Simulation summary

| crystal | symmetry | system | method | remark | result |
|---|---|---|---|---|---|
| gold (Au) | Fm-3m | substitutional vanadium dopant next to a gold vacancy, minimum-energy geometry along the jump path | r2SCAN | a doubtful electronic state; the same calculation in PBEsol missed its lab check | Ω_rel -9.5 Å^3 |
| alpha-quartz silicon dioxide | - | missing silicon atom, total magnetic moment 0 μB for q = -2 and 1 μB for q = -3 | r2SCAN | a lower electronic state was found; an unsure charge correction; one vibration describes it poorly; such values missed their lab check | Huang-Rhys parameter for charge state -2, from the relaxed geometry of charge state -3 54; effective phonon energy ħΩ in charge state -2, along the -2/-3 configuration coordinate 36 meV; effective phonon energy ħΩ in charge state -3, along the -2/-3 configuration coordinate 18 meV |
| gaseous RhH | - | name: rhodium monohydride | binary-encounter-Bethe (BEB) theory on Hartree-Fock orbitals with an ωB97M-V threshold | not checked against measurements; Hartree-Fock's electronic state may differ from DFT's | total EI cross section (10 eV) 0.239 Å²; total EI cross section (12 eV) 0.698 Å²; total EI cross section (15 eV) 1.81 Å²; total EI cross section (20 eV) 3.33 Å²; total EI cross section (30 eV) 5.08 Å²; total EI cross section (50 eV) 6.27 Å² |
| Si substituting for one Al atom at a depth of 5.3 Å in Al-terminated Al3Ta(110) | - | - | rev-vdW-DF2 | - | perpendicular height of silicon measured from the outermost atoms of the clean surface -5.35 Å; Δr(Si) relative to the lattice site 0.01 Å; nearest-neighbor Si–Al distance 2.69 Å; nearest-neighbor Si–Ta distance 2.82 Å; Bader effective charge of Si -1.23 e; maximum displacement of the host atoms 0.05 Å |